DFT results

Calculations on an S atom (in SH; bonded to H, and to Hf of the surface) of reacted H2S (split into SH (on Hf) and H (on O)) on pristine (-111) facet of m-HfO<sub>2</sub> (coverage 0.76 per nm²) with PBEsol ΔSCF on r2SCAN+rVV10 geometries (remark: its lab check passed, but had no case like this; other products may be lower) yield a core-level S 2p3/2 binding energy (from the vacuum level of the adsorbate-free surface, calibrated to one measured line) of 166.85 eV. Calculations on an S atom (in a molecule with no bond to the surface; bonded to H and C) of intact adsorbed PhSH on a-SiO<sub>2</sub> with CH<sub>3</sub> bonded to surface Si at 4.1 groups/nm² (coverage 0.69 per nm²) with PBEsol ΔSCF on r2SCAN+rVV10 geometries (remark: its lab check passed, but had no case like this; one small patch, and a learned potential made the glass) yield a core-level S 2p3/2 binding energy (from the vacuum level of the adsorbate-free surface, calibrated to one measured line) of 168.30 eV.